First-principles data

Q: What does r2SCAN give for La2RhSn8 (space group P4/mmm)?
A: The spectral width of the indefinite-permittivity range is 0.00 eV and the interband ε2 averaged over 800–2500 nm is 68.